Computed values

hybrid DFT (HSE06) predicts that CaAl$_2$S$_2$Se$_2$ in No. 66 has a calculated widest band gap in the vicinity of the Fermi level of 4.304 eV and a calculated energy gap between occupied and unoccupied states of 4.304 eV.